Formula  Space group  System  Functional  Remark  Result
TiCr2S6  C2/m  -  rVV10  -  net moment 0.5 μB/atom
ScGe2TaO8  #82  neutral oxygen vacancy (site 2 of 2), 24-atom simulation cell, with respect to the elemental phases  PBEsol  -  defect formation energy 3.7 eV
InZnBa2  #225  (110) surface plane, 5.8 Å thin film  PBEsol  -  calculated band gap 0.0 eV
Cu7LaO12  #204  -  HSE12s  doubtful: the cells may be in different spin or electronic states, so their differences needn't come from the stated change  density of states within about 0.4 eV of the Fermi level 0.249 states/eV per atom